DFT results

* FeB-type ThSi: r2SCAN+SOC density of states within about 0.4 eV of the Fermi level 0.643 states/eV per atom
* rutile HfO2, (100) slab, 9.7 Å thick film: GGA-PBEsol (remark: doubtful: it includes the strain energy of another functional's geometry) surface energy 1.38 J/m2
* MgCdZn2O4 (space group Amm2), (010) surface, 7.9 Å film: SevenNet-l3i5 (machine-learned potential) surface energy 2.10 J/m2
* ordered Ga0.5Al0.5Sb (space group C2/m, #12), neutral H_i, 32-atom supercell: r²SCAN density of states within about 0.4 eV of the Fermi level 0.354 states/eV per atom